Simulation summary

rev-vdW-DF2 gives substitutional Ru on the Ta site 3.3 Å below the N-terminated ε-TaN(10-11) surface a Ru height above the topmost atoms of the clean surface of -3.52 Å, an off-site displacement of Ru of 0.26 Å, a closest ruthenium–nitrogen contact distance of 2.04 Å, a closest ruthenium–tantalum contact distance of 2.65 Å, a net charge on ruthenium (Bader partitioning) of 0.15 e and a largest atomic displacement in the host lattice of 0.07 Å.